First-principles data

formula	symmetry	functional	result
AgAu5F4S2	C2/m	r2SCAN meta-GGA	N(E) within ~0.4 eV of EF 0.171 states/eV per atom; frequency of the highest optical mode at Γ in the computed cell 324.8 cm-1
Mo2Nb3Ni3Ru3W	P-1	r2SCAN+rVV10	N(E) within ~0.4 eV of EF 0.731 states/eV per atom; mixing energy relative to NbMoRuNi and NbWRuNi in the Pmmm structure -1.071 meV atom⁻¹
MnO6Pd3	Cmmm	r2SCAN meta-GGA	N(E) within ~0.4 eV of EF 0.338 states/eV per atom; spin polarization near the Fermi level -4.46 %; frequency of the highest optical mode at Γ in the computed cell 710.1 cm-1; largest local magnetic moment (spin contribution) 4.074 μ_B
CoPt4Zn	P4/mmm	AM05	N(E) within ~0.4 eV of EF 0.824 states/eV per atom; spin polarization near the Fermi level -30.74 %; largest local magnetic moment (spin contribution) 1.997 μ_B